DFT results

According to r2SCAN+rVV10, the Bi_Mo defect in 2H-MoSe₂ (remark: this charge state isn't settled) has a QTAIM charge of the Bi atom with the defect in the 0 charge state of 1.06 e and a QTAIM charge of the Bi atom with the defect in the -1 charge state of 1.04 e.